Calculated properties

Compound; System; Functional; Remark; Binding energy of the Mo 3d5/2 photoemission line (zero at the Fermi level, calibrated using one measured line) [eV]; XPS chemical shift of Mo 3d5/2 from the substrate component [eV]; Initial-state term of ΔE_B(Mo 3d5/2) relative to the substrate line [eV]; Relaxation contribution to the Mo 3d5/2 chemical shift with respect to the substrate peak [eV]
uncovered (110) face of molybdenum; "surface Mo atom (bonded to 10 Mo, and to N of the adsorbate; level with the adsorbate-free surface's top heavy atom; one of 3 alike) beside intact adsorbed N2O, at a coverage of 0.89/nm²"; r²SCAN ΔSCF on r²SCAN+rVV10 geometries; at best metastable, as a reacted form is lower; 227.82; -0.08; 0.05; -0.13